According to GGA-PBE, MnNiTe4Zn2 (Pmm2) ((001) in-plane biaxial strain of -1%) (remark: doubtful: the k-mesh, or the interpolation on it, may be too coarse) has a net magnetic moment of 0.42 μB per atom.

According to vdW-DF-cx, Se4V3 (C2/m) (antiferromagnetic order between adjacent (010) planes) has a net magnetic moment of 0.00 μB per atom.